formula	space group	functional	remark	average volume per atom [Å3/atom]
ordered W₀.₂₅Mo₀.₇₅Se₂	P6̄m2	GFN1-xTB (tight binding)	doubtful: it relaxed to a cell whose proportions differ from the given one's by over 8%	19.7